Computed values

formula	symmetry	theory	remark	theoretical band gap [eV]	experiment
CuCaO$_2$	P4/mmm	HSE06 hybrid DFT	-	2.38	band gap 1.5 eV
ScHoO$_2$Br$_2$	Amm2	r2SCAN+rVV10	4f levels left out	3.69	-